Computed values

PBEsol gives ruthenium nickel silicide (RuNiSi2) (space group No. 123) a formation energy of -0.54 eV atom⁻¹.
PBE+D3(BJ) gives Mo2S3Te (space group P-6m2) a unit cell dimension a of 3.228 Å and a lattice parameter c of 24.98 Å.
PBE predicts that an Al-for-Si substitution (Al_Si) in orthorhombic Ni2Si (25% Al) has a unit cell dimension a of 4.972 Å, a b of 3.747 Å, a lattice parameter c of 7.182 Å, a mean distance between the dopant and its 10 nearest neighbours of 2.473 Å and a relative change in mean atomic volume of 0.998 %.
PBEsol gives Ga substituting for Hf in Mg2HfSiO6 (space group R3) (1 in 4) a unit cell dimension a of 5.022 Å, a lattice parameter c of 13.51 Å, a mean distance between the dopant and its 6 nearest neighbours of 2.019 Å and a relative change in mean atomic volume of -1.010 %.
LDA gives the (010) surface plane of ordered Ga0.75Al0.25N (space group No. 8) (7.9 Å film) (remark: doubtful: it includes the strain energy of another functional's geometry) a surface formation energy of 2.16 J m⁻².
PBE predicts that S substituting for N (site 3 of 4) in α-Si3N4 (space group P31c) (1 in 16) has a total spin moment per cell of 1 μ_B and a maximum local spin moment of 0.093 μ_B.
PBE gives a Hg-for-Al substitution (Hg_Al) (site 2 of 2) in indium gallium aluminum nitride (InGa2Al5N8) (space group No. 111) (1 in 10) a substitutional energy of 6.96 eV.
PBE gives lithium manganese sulfide (LiMnS2) (space group No. 166) (remark: not the ground state) a net spin moment of 1.00 Bohr magnetons per atom.